Compound	Case	Functional	Remark	BE(Mo 3d5/2) relative to the Fermi edge with single-line experimental calibration [eV]	E_B(Mo 3d5/2) − E_B(substrate Mo 3d5/2) [eV]
clean Mo(110)	surface Mo atom (bonded to 10 Mo, and to 2 C and Ru of the adsorbate; 0.1 Å above the adsorbate-free surface's top heavy atom; one of 2 alike) beside intact adsorbed RuCp2, coverage 0.89 per nm²	PBEsol ΔSCF on r2SCAN+rVV10 geometries	its lab check passed, but had no case like this; partly dissociated, with a bond stretched by over 18%	227.80	-0.09